Calculations on BaCu(PO$_{4}$)F [P2$_{1}$2$_{1}$2$_{1}$] with r2SCAN and HSE06 yield a largest shear thickness coupling k2 of 0.2 %, a largest clamped film e31f of 0.15 C/m² and a largest harvesting figure of 0.25 GPa.
Calculations on 8H-SiC [P63mc] with r2SCAN yield a largest shear thickness coupling k2 of 0.0 %, a largest clamped film e31f of 0.03 C/m² and a largest harvesting figure of 0 GPa.
Calculations on NaSnP [P63mc] with r2SCAN+rVV10 and r2SCAN yield a largest shear thickness coupling k2 of 3.3 %, a largest clamped film e31f of 0.22 C/m² and a largest harvesting figure of 0.47 GPa.
Calculations on C$_{3}$H$_{3}$LiMnO$_{6}$ [P2$_{1}$3] with r2SCAN+U+rVV10 and HSE06 yield a largest shear thickness coupling k2 of 3.9 %, a largest clamped film e31f of 0.16 C/m² and a largest harvesting figure of 0.59 GPa.
Calculations on SrMnSeO$_{6}$ [P312] with r2SCAN+U and HSE06 yield a largest shear thickness coupling k2 of 0.4 %, a largest clamped film e31f of 0.25 C/m² and a largest harvesting figure of 0.56 GPa.
With r2SCAN, we obtain for BeSnAsP [I2$_{1}$2$_{1}$2$_{1}$] a largest shear thickness coupling k2 of 0.1 %, a largest clamped film e31f of 0.07 C/m² and a largest harvesting figure of 0 GPa.
With r2SCAN, we obtain for Ag$_{2}$MgTiS$_{4}$ [I-4] a largest shear thickness coupling k2 of 5.7 %, a largest clamped film e31f of 0.36 C/m² and a largest harvesting figure of 1.5 GPa.
With r2SCAN+U and HSE06, we obtain for rhombohedral B4Mn3O12Y [R3] a largest shear thickness coupling k2 of 4.1 %, a largest clamped film e31f of 0.85 C/m² and a largest harvesting figure of 7.6 GPa.
Calculations on Sr$_{7}$CaPt$_{2}$O$_{12}$ [R32] with r2SCAN yield a largest shear thickness coupling k2 of 0.0 %, a largest clamped film e31f of 0.04 C/m² and a largest harvesting figure of 0.01 GPa.
Calculations on AgCuCdSiSe$_{4}$ [I-4] with r2SCAN yield a largest shear thickness coupling k2 of 1.6 %, a largest clamped film e31f of 0.22 C/m² and a largest harvesting figure of 0.5 GPa.
With r2SCAN, we obtain for Cu$_{2}$B$_{2}$Se$_{3}$S [C2] a largest shear thickness coupling k2 of 0.4 %, a largest clamped film e31f of 0.25 C/m² and a largest harvesting figure of 0.7 GPa.
Calculations on selenium monosulfide (SeS) [P2$_{1}$2$_{1}$2$_{1}$] with r2SCAN+rVV10 and r2SCAN yield a largest shear thickness coupling k2 of 0.1 %, a largest clamped film e31f of 0.03 C/m² and a largest harvesting figure of 0.02 GPa.
With r2SCAN, we obtain for keutschite (AgCu$_{2}$AsS$_{4}$) a largest shear thickness coupling k2 of 1.3 %, a largest clamped film e31f of 0.23 C/m² and a largest harvesting figure of 0.4 GPa.
Calculations on NiIrSbO6 [P42nm] with r2SCAN+U and HSE06 yield a largest shear thickness coupling k2 of 0.2 %, a largest clamped film e31f of 0.22 C/m² and a largest harvesting figure of 0.37 GPa.
Calculations on zinc iodate (Zn(IO$_{3}$)$_{2}$) [P2$_{1}$] with r2SCAN yield a largest shear thickness coupling k2 of 27.6 %, a largest clamped film e31f of 0.35 C/m² and a largest harvesting figure of 1.3 GPa.
Calculations on In$_{4}$Sn$_{3}$O$_{12}$ [P1] with r2SCAN yield a largest shear thickness coupling k2 of 1.2 %, a largest clamped film e31f of 0.48 C/m² and a largest harvesting figure of 1.4 GPa.